RbHS (space group P2<sub>1</sub>/m), biaxial ε<sub>∥</sub> = +0.75%, (010) plane by r²SCAN => longest S–neighbour distance in the first coordination sphere 1.345 Å
InS (space group Pnnm), biaxial ε<sub>∥</sub> = +0.8%, (001) plane by r²SCAN => longest S–neighbour distance in the first coordination sphere 2.557 Å, lattice strain perpendicular to the (001) planes -0.260 %
Zn6SeSTe4 (space group I222) by HSE => longest S–neighbour distance in the first coordination sphere 2.454 Å
Mg<sub>6</sub>SSe<sub>2</sub>Te<sub>3</sub> (space group Pm), biaxial ε<sub>∥</sub> = +2.4%, (100) plane by r²SCAN => longest S–neighbour distance in the first coordination sphere 2.559 Å, lattice strain perpendicular to the (100) planes -2.363 %
InGaS<sub>2</sub>Se (space group Cmc2<sub>1</sub>), under uniaxial strain of -1.5% in the [010] direction by r²SCAN+D3(BJ) => longest S–neighbour distance in the first coordination sphere 2.711 Å, average Poisson strain 0.187 %
Sb2AsS2 (space group C2/m), at 1 GPa by r²SCAN+D3(BJ) => longest S–neighbour distance in the first coordination sphere 2.698 Å, ΔV/V -2.882 %
Pb<sub>6</sub>S<sub>5</sub> (space group C2/m), biaxial ε<sub>∥</sub> = -1%, (001) plane by r²SCAN => longest S–neighbour distance in the first coordination sphere 2.994 Å, lattice strain perpendicular to the (001) planes 1.282 %
α-SnS by r²SCAN => longest S–neighbour distance in the first coordination sphere 2.641 Å
InAsS (space group P2<sub>1</sub>/m), under uniaxial strain of +2.4% in the [100] direction by r²SCAN => longest S–neighbour distance in the first coordination sphere 3.073 Å
Ti<sub>2</sub>Pt<sub>2</sub>S<sub>3</sub>Se<sub>5</sub> (space group Pm), under uniaxial strain of +2.25% in the [001] direction by rVV10 => longest S–neighbour distance in the first coordination sphere 2.453 Å, average Poisson strain -0.316 %